[PBEsol] monoclinic (P21/c) HfO2 with Y on 6.25% of the cation sites and compensating vacancies on 1.56% of the O sites, clamped to the polar phase's (001) plane at -1% biaxial strain, in its own lowest orientation, one quasi-random Hf30Y2O63 cell (remark: not checked against measurements): relative energy (polar Pca2_1 film = 0) = -39.0 meV per formula unit
[r2SCAN+rVV10] monoclinic (P21/c) HfO2 with Ca on 6.25% of the cation sites and compensating vacancies on 3.12% of the O sites, clamped to the polar phase's (001) plane at -2% biaxial strain, in its own lowest orientation, one quasi-random Hf30Ca2O62 cell (remark: not checked against measurements): relative energy (polar Pca2_1 film = 0) = -10.0 meV per formula unit
[LDA] P21/c phase of Hf0.5Zr0.5O2, clamped to the polar phase's (011) plane at +2% biaxial strain, in its own lowest orientation, one quasi-random Hf16Zr16O64 cell (remark: not checked against measurements): relative energy (polar Pca2_1 film = 0) = 16.6 meV per formula unit
[LDA] m-phase ZrO2 (P21/c) with a cerium content of 12.5% of all cations, clamped to the polar phase's (001) plane at 0% biaxial strain, in its own lowest orientation, one quasi-random Zr28Ce4O64 cell (remark: not checked against measurements): relative energy (polar Pca2_1 film = 0) = -6.4 meV per formula unit
[r2SCAN] ferroelectric orthorhombic (Pca2_1) ZrO2 with 3.12% uncompensated oxygen vacancies (per O site), clamped to the polar phase's (001) plane at -2% biaxial strain, in its own lowest orientation, Zr32O62 cell (remark: not checked against measurements): relative energy (polar Pca2_1 film = 0) = -19.5 meV per formula unit
[r2SCAN] Pca2₁ HfO2 with 12.5% Gd on cation sites, compensated by vacancies on 3.12% of O sites, clamped to the polar phase's (111) plane at 0% biaxial strain, in its own lowest orientation, one quasi-random Hf28Gd4O62 cell (remark: not checked against measurements): relative energy (polar Pca2_1 film = 0) = 0.0 meV per formula unit
[PBEsol] antipolar orthorhombic (Pbca) ZrO2 with uncompensated vacancies on 1.56% of the O sites, clamped to the polar phase's (111) plane at +2% biaxial strain, in its own lowest orientation, Zr32O63 cell (remark: not checked against measurements): relative energy (polar Pca2_1 film = 0) = -3.2 meV per formula unit
[PBEsol] m-phase ZrO2 (P21/c) with a titanium content of 12.5% of all cations, clamped to the polar phase's (111) plane at 0% biaxial strain, in its own lowest orientation, one quasi-random Zr28Ti4O64 cell (remark: not checked against measurements; the monoclinic phase is strongly distorted): relative energy (polar Pca2_1 film = 0) = 14.6 meV per formula unit
[HSE06 on r2SCAN+rVV10 geometries] Pca2₁ Hf0.5Zr0.5O2 with 12.5% Y on cation sites, compensated by vacancies on 3.12% of O sites, clamped to the polar phase's (001) plane at +2% biaxial strain, in its own lowest orientation, one quasi-random Hf14Zr14Y4O62 cell (remark: not checked against measurements): relative energy (polar Pca2_1 film = 0) = -14.3 meV per formula unit
[LDA] tetragonal (P42/nmc) phase of Hf0.5Zr0.5O2 doped with Sr on 3.12% of cation sites, with 1.56% of the O sites vacant for charge compensation, clamped to the polar phase's (111) plane at -2% biaxial strain, in its own lowest orientation, one quasi-random Zr16Hf15SrO63 cell (remark: the same calculation in r2SCAN+rVV10 missed its lab check; the tetragonal cell is distorted, and is tetragonal only on average): relative energy (polar Pca2_1 film = 0) = 2.6 meV per formula unit
[LDA] polar o-ZrO2 co-doped on the cation sublattice with La (6.25%) and Nb (6.25%), clamped to the polar phase's (001) plane at -2% biaxial strain, in its own lowest orientation, one quasi-random Zr28La2Nb2O64 cell (remark: not checked against measurements): relative energy (polar Pca2_1 film = 0) = -22.9 meV per formula unit
[PBEsol] m-phase HfO2 (P21/c) containing yttrium at 6.25% and niobium at 6.25% of all cations, clamped to the polar phase's (001) plane at -2% biaxial strain, in its own lowest orientation, one quasi-random Hf28Y2Nb2O64 cell (remark: not checked against measurements): relative energy (polar Pca2_1 film = 0) = -43.3 meV per formula unit
[r2SCAN] Hf0.5Zr0.5O2:Lu (6.25 cat%) in the monoclinic P21/c phase with compensating V_O on 1.56% of sites, clamped to the polar phase's (111) plane at +2% biaxial strain, in its own lowest orientation, one quasi-random Hf15Zr15Lu2O63 cell (remark: not checked against measurements): relative energy (polar Pca2_1 film = 0) = -10.2 meV per formula unit
[r2SCAN+rVV10] Ce-doped antipolar orthorhombic Pbca Hf0.5Zr0.5O2 with 12.5% of the cation sites occupied by Ce, clamped to the polar phase's (001) plane at +2% biaxial strain, in its own lowest orientation, one quasi-random Hf14Zr14Ce4O64 cell (remark: not checked against measurements): relative energy (polar Pca2_1 film = 0) = -12.3 meV per formula unit
[PBEsol] polar orthorhombic (Pca21) ZrO2, clamped to the polar phase's (101) plane at +3% biaxial strain, in its own lowest orientation (remark: not checked against measurements): relative energy (polar Pca2_1 film = 0) = 0.0 meV per formula unit
[LDA] polar orthorhombic (Pca21) HfO2 with Be on 3.12% of the cation sites and compensating vacancies on 1.56% of the O sites, clamped to the polar phase's (111) plane at -2% biaxial strain, in its own lowest orientation, one quasi-random Hf31BeO63 cell (remark: not checked against measurements): relative energy (polar Pca2_1 film = 0) = 0.1 meV per formula unit
[r2SCAN] Pca2₁ ZrO2 with 12.5% Ga on cation sites, compensated by vacancies on 3.12% of O sites, clamped to the polar phase's (111) plane at 0% biaxial strain, in its own lowest orientation, one quasi-random Zr28Ga4O62 cell (remark: not checked against measurements; the polar phase is strongly distorted; the best-oriented polar phase is strongly distorted): relative energy (polar Pca2_1 film = 0) = -2.0 meV per formula unit
[LDA] m-phase ZrO2 (P21/c) containing lanthanum at 6.25% and tantalum at 6.25% of all cations, clamped to the polar phase's (001) plane at +2% biaxial strain, in its own lowest orientation, one quasi-random Zr28La2Ta2O64 cell (remark: not checked against measurements): relative energy (polar Pca2_1 film = 0) = -52.1 meV per formula unit
[r2SCAN] tetragonal (P42/nmc) phase of HfO2 doped with Gd on 6.25% of cation sites, with 1.56% of the O sites vacant for charge compensation, clamped to the polar phase's (111) plane at +3% biaxial strain, in its own lowest orientation, one quasi-random Hf30Gd2O63 cell (remark: the same calculation in r2SCAN+rVV10 missed its lab check; the tetragonal cell is distorted, and is tetragonal only on average): relative energy (polar Pca2_1 film = 0) = -7.1 meV per formula unit
[PBEsol] Sc-doped antipolar orthorhombic Pbca HfO2 with 6.25% Sc on the cation sites and 1.56% charge-compensating O vacancies on the O sites, clamped to the polar phase's (111) plane at +2% biaxial strain, in its own lowest orientation, one quasi-random Hf30Sc2O63 cell (remark: not checked against measurements): relative energy (polar Pca2_1 film = 0) = 0.0 meV per formula unit
[PBEsol] non-polar Pbcn phase of HfO2 with 6.25% of the cations replaced by La and 1.56% of the O sites vacant for charge compensation, clamped to the polar phase's (111) plane at +2% biaxial strain, in its own lowest orientation, one quasi-random Hf30La2O63 cell (remark: not checked against measurements): relative energy (polar Pca2_1 film = 0) = 43.4 meV per formula unit
[HSE06 on r2SCAN+rVV10 geometries] Pca2₁ Hf0.5Zr0.5O2 with 6.25% Sr on cation sites, compensated by vacancies on 3.12% of O sites, clamped to the polar phase's (001) plane at +2% biaxial strain, in its own lowest orientation, one quasi-random Hf15Zr15Sr2O62 cell (remark: not checked against measurements): relative energy (polar Pca2_1 film = 0) = -15.4 meV per formula unit
[HSE06 on r2SCAN+rVV10 geometries] Sc-doped antipolar orthorhombic Pbca Hf0.5Zr0.5O2 with 12.5% Sc on the cation sites and 3.12% charge-compensating O vacancies on the O sites, clamped to the polar phase's (001) plane at +2% biaxial strain, in its own lowest orientation, one quasi-random Hf14Zr14Sc4O62 cell (remark: not checked against measurements): relative energy (polar Pca2_1 film = 0) = -9.1 meV per formula unit
[PBEsol] monoclinic (P21/c) ZrO2 with In on 6.25% of the cation sites and compensating vacancies on 1.56% of the O sites, clamped to the polar phase's (111) plane at +2% biaxial strain, in its own lowest orientation, one quasi-random Zr30In2O63 cell (remark: not checked against measurements): relative energy (polar Pca2_1 film = 0) = -15.3 meV per formula unit
[PBEsol] Be-doped antipolar orthorhombic Pbca ZrO2 with 3.12% Be on the cation sites and 1.56% charge-compensating O vacancies on the O sites, clamped to the polar phase's (001) plane at 0% biaxial strain, in its own lowest orientation, one quasi-random Zr31BeO63 cell (remark: not checked against measurements): relative energy (polar Pca2_1 film = 0) = -10.2 meV per formula unit
[r2SCAN+rVV10] antipolar Pbca-Hf0.5Zr0.5O2 with 6.25% of the host cations replaced by aluminum and 6.25% by tantalum, clamped to the polar phase's (001) plane at 0% biaxial strain, in its own lowest orientation, one quasi-random Hf14Zr14Al2Ta2O64 cell (remark: not checked against measurements): relative energy (polar Pca2_1 film = 0) = 10.8 meV per formula unit
[PBEsol] tetragonal HfO2 (P42/nmc) doped with nitrogen on 3.12% of the anion sites, charge-balanced by oxygen vacancies on 1.56% of the O sites, clamped to the polar phase's (111) plane at -2% biaxial strain, in its own lowest orientation, Hf32O61N2 cell (remark: the same calculation in r2SCAN+rVV10 missed its lab check; the tetragonal cell is distorted, and is tetragonal only on average): relative energy (polar Pca2_1 film = 0) = 24.6 meV per formula unit
[r2SCAN] La-doped antipolar orthorhombic Pbca ZrO2 with 6.25% La on the cation sites and 1.56% charge-compensating O vacancies on the O sites, clamped to the polar phase's (001) plane at -2% biaxial strain, in its own lowest orientation, one quasi-random Zr30La2O63 cell (remark: not checked against measurements): relative energy (polar Pca2_1 film = 0) = -29.0 meV per formula unit
[LDA] Pca2₁ Hf0.5Zr0.5O2 with 3.12% Ba on cation sites, compensated by vacancies on 1.56% of O sites, clamped to the polar phase's (111) plane at +3% biaxial strain, in its own lowest orientation, one quasi-random Zr16Hf15BaO63 cell (remark: not checked against measurements): relative energy (polar Pca2_1 film = 0) = 0.0 meV per formula unit
[r2SCAN] monoclinic (P21/c) Hf0.5Zr0.5O2 with La on 6.25% of the cation sites and Ta on 6.25% of the cation sites, clamped to the polar phase's (001) plane at -2% biaxial strain, in its own lowest orientation, one quasi-random Hf14Zr14La2Ta2O64 cell (remark: not checked against measurements): relative energy (polar Pca2_1 film = 0) = -26.7 meV per formula unit
[r2SCAN+rVV10] undoped tetragonal HfO2 (P42/nmc) with charge-uncompensated vacancies on 3.12% of O sites, clamped to the polar phase's (111) plane at +2% biaxial strain, in its own lowest orientation, Hf32O62 cell (remark: this method missed its lab check; the tetragonal cell is distorted, and is tetragonal only on average): relative energy (polar Pca2_1 film = 0) = 51.3 meV per formula unit
[HSE06 on r2SCAN+rVV10 geometries] polar o-HfO2 with 12.5% of the cations replaced by Ti, clamped to the polar phase's (111) plane at +2% biaxial strain, in its own lowest orientation, one quasi-random Hf28Ti4O64 cell (remark: not checked against measurements): relative energy (polar Pca2_1 film = 0) = 0.0 meV per formula unit